crystal; system; theory; remark; vertical level above valence band of Si0.25Ge0.75 (charge 0 to -1) [eV]; relaxation energy after the vertical transition (charge 0 to -1) [eV]; vertical level above valence band of Si0.25Ge0.75 (charge -1 to 0) [eV]; relaxation energy after the vertical transition (charge -1 to 0) [eV]; mass-weighted displacement ΔQ between the charge states (0/-1) [amu^½ Å]
Ge vacancy near the SiO2 interface with fully relaxed (001)-oriented Si0.25Ge0.75; 6.1 angstroms inside the Si0.25Ge0.75 from interface 2, at a site with 3 Ge and 1 Si bonds; DFT-HSE06; "one site in one model; this method missed its lab check"; 0.37; 0.19; 0.03; 0.15; 7.4